Simulation summary

[PET-MAD-S 1.6 (machine-learned potential)] LaAsS (space group Pnma): formation enthalpy = -1.92 eV/atom